Computed values

compound, case, method, remark, log10 of the fraction of collisions leading to reaction at 100 °C (high-pressure limit), log10 of the fraction of collisions leading to reaction at 200 °C (high-pressure limit), log10 of the fraction of collisions leading to reaction at 300 °C (high-pressure limit), log10 of the fraction of collisions leading to reaction at 400 °C (high-pressure limit)
gas-phase reaction Ru(acac)2(CO) + SiH3NHSiH3 → RuH(N(SiH3)2)(acac)2(CO), second reactant: a molecular model of an imide bridge; surface modeled: silicon nitride; acac: acetylacetonate, transition-state theory with Eckart tunneling on ωB97M-V//ωB97X-D3(BJ), not checked against measurements, -23.9, -20.3, -17.9, -16.2
reaction of InCl₃ with CH₃SH to form In(CH₃S)Cl₂ and HCl in the gas phase, -, transition-state theory with Eckart tunneling on ωB97M-V//ωB97X-D3(BJ), this method missed its lab check on rates, -4.7, -4.7, -4.7, -4.7
the gas-phase abstraction Cu(P(CH3)3)Cp + CH3 → Cu(P(CH2)(CH3)2)Cp + CH4, -, transition-state theory with Eckart tunneling on ωB97M-V//ωB97X-D3(BJ), not checked against measurements, -10.1, -9.1, -8.3, -7.7
gas-phase ligand exchange Ti(N(CH3)2)3Cp + AlCl3 → Ti(N(CH3)2)2CpCl + Al(N(CH3)2)Cl2, -, transition-state theory with Eckart tunneling on ωB97M-V//ωB97X-D3(BJ), "not checked against measurements; in ωB97M-V at 300 °C it's limited by collisions, so only an upper bound; overstated, as the saddle lies below the reactants", 0.0, 0.0, 0.0, 0.0
gas-phase ligand exchange between PtF₆ and TiCl₄ to form PtClF₅ and TiCl₃F, -, transition-state theory with Eckart tunneling on ωB97M-V//ωB97X-D3(BJ), "not checked against measurements; in ωB97M-V at 300 °C it's limited by collisions, so only an upper bound; overstated, as the saddle lies below the reactants; the pair may be trapped as a complex; strong spin-orbit coupling is left out", 0.0, 0.0, 0.0, -0.1
"oxidative addition of CH₃CH₂I to Ir(hfac)(CO)₂ in the gas phase, giving Ir(C₂H₅)(hfac)I(CO)₂", hfac: hexafluoroacetylacetonate, transition-state theory with Eckart tunneling on ωB97M-V//ωB97X-D3(BJ), this method missed its lab check on rates; may be far slower at low pressure; backside and radical paths weren't searched, -26.0, -21.7, -19.0, -17.0
the gas-phase protolysis ReCl5 + CH3CH(CH3)OH → Re(CH3CH(CH3)O)Cl4 + HCl, -, transition-state theory with Eckart tunneling on ωB97M-V//ωB97X-D3(BJ), this method missed its lab check on rates; strong spin-orbit coupling is left out, -4.9, -5.2, -5.3, -5.4